First-principles data

Crystal  Case  Theory  Remark  Total energy relative to the AbC AcB stacking [meV per unit cell]  d$_{int}$ (distance between the layers' facing atomic planes) [Å]
antiparallel bilayer HfSe$_2$ halfway between the AbC AcB and AbC BaC stackings  biaxial strain of -4%, stacking sequence read from the bottom up, capital letters denote anions  optB86b-vdW  not checked against measurements; rough, as the gap is nearly or fully closed; sensitive to the choice of valence shells  11.91  3.179